First-principles data

Formula, System, Method, Hirshfeld charge on La [e], q_Hirshfeld per Cl atom [e], Ethoxide ligand charge (Hirshfeld) [e], Unpaired spin population on lanthanum from Hirshfeld analysis, Integrated spin density on each Cl atom (Hirshfeld partitioning), Ethoxy group spin population (Hirshfeld)
gaseous LaCl2(OEt)⁺, "doublet, cation of: dichloro(ethoxo)lanthanum", ωB97X-D3(BJ), 1.15, -0.23, 0.32, 0.01, 0.01, 0.97